{"formula": "orthorhombic Mo3CoPt2", "sg": "Pmma", "xc": "PBEsol", "net moment [μB per atom]": 0.00}
{"formula": "LiSr3NbO6", "sg": "R-3c", "xc": "PBEsol", "density [g/cm³]": 5.01, "energy above competing phases [meV/atom]": -17}
{"formula": "AgCN", "sg": "R3m", "xc": "r2SCAN+rVV10", "remark": "no self-trapped carrier was found", "hole self-trapping energy [eV]": 0.00}
{"formula": "TaMoN2", "sg": "P-6m2", "xc": "r2SCAN", "net moment [μB per atom]": 0.00}